monoclinic In1 O6 Sb3 (#14); r2SCAN+rVV10 with the gap of HSE06, with independent particles; extinction coefficient k of the film at 193 nm: 1.13; Re(ñ) of the film at 193 nm: 2.24
monoclinic Ca1 Ge1 N3 Na1 Sr1 (#12); r2SCAN with the gap of HSE06, with independent particles; extinction coefficient k of the film at 193 nm: 1.17; Re(ñ) of the film at 193 nm: 2.22
orthorhombic InN (indium mononitride) (#62); r2SCAN, with independent particles; extinction coefficient k of the film at 193 nm: 1.17; Re(ñ) of the film at 193 nm: 1.97
orthorhombic Ca2 H4 Pd1 (#62); r2SCAN with the gap of HSE06, with independent particles; extinction coefficient k of the film at 193 nm: 1.07; Re(ñ) of the film at 193 nm: 1.60